Computed values

Compound  Space group  Case  Theory  Remark  Result
Na5InTe3  #62  -  r2SCAN+rVV10  -  net magnetic moment μ 0.00 Bohr magnetons per atom
Ca3Sb2Br6  #166  -  vdW-DF3-opt2  -  density 3.91 g/cm^3; formation energy with respect to competing phases 25 meV atom⁻¹
Ga4Al5Sb9  #119  (211) surface  r2SCAN+rVV10  may be polar  surface energy γ 0.88 J/m²
Y2Se2S  #62  -  r2SCAN+rVV10  -  shear modulus G 37 GPa; Young's modulus 96 GPa
MgNiGeO4  #74  -  r2SCAN+U  -  shear modulus G 100 GPa; Young's modulus 256 GPa
Hf9C6Sb2  C2/m  -  r2SCAN  -  ΔE_f -0.91 eV per atom
Os2TiSn  #225  (331) surface  r2SCAN+rVV10  -  surface energy γ 2.88 J/m²
Pd2SbTe6  R-3  -  r2SCAN+rVV10  -  mean atomic volume 26.4 Å3/atom
Ti6TaPd9  #69  -  r2SCAN  -  net magnetic moment μ 0.00 Bohr magnetons per atom
TiCrIn5  #65  -  r2SCAN  -  maximum atomic magnetic moment μ_max 3.72 Bohr magnetons; J_s 0.00 T; absolute spin polarisation at the Fermi level 0.00 %; energy of the lowest non-ferromagnetic order relative to the ferromagnetic state -87 meV per magnetic atom
Rb3NbTeS3  P1  -  r2SCAN+rVV10  -  net magnetic moment μ 0.00 Bohr magnetons per atom
Rb2SrTaO3F3  #160  -  HSE06  -  calculated E_gap 6.33 eV